First-principles data

Q: What does r2SCAN give for the (Al_{Si} + P_{Si}) complex in 4H-silicon carbide (4H polytype, charge 0, on the Si site with 4 C at 1.88 to 1.89 Å) (remark: such values missed their lab check)?
A: The initial-state C 1s binding-energy shift from the perfect crystal (one atom 1.1 Å from the defect's centre) is 0.16 eV, the initial-state C 1s binding-energy shift from the perfect crystal (mean over 2 atoms 2.4 Å from the defect's centre) is 0.82 eV, the initial-state C 1s binding-energy shift from the perfect crystal (mean over 2 atoms 2.5 Å from the defect's centre) is -0.71 eV, the initial-state Si 2p binding-energy shift from the perfect crystal (mean over 4 atoms 2.7 Å from the defect's centre) is 0.03 eV, the initial-state C 1s binding-energy shift from the perfect crystal (one atom 3.2 Å from the defect's centre) is 0.79 eV and the initial-state C 1s binding-energy shift from the perfect crystal (one atom 3.3 Å from the defect's centre) is -0.73 eV.